compound	space group	method	remark	result
RuTeZr	F-43m, no. 216	r2SCAN meta-GGA	without LO-TO splitting	highest Γ-point phonon frequency 210 cm⁻¹
Ba2I2O	P42/m, no. 84	r2SCAN meta-GGA	-	formation enthalpy -2.4 eV atom⁻¹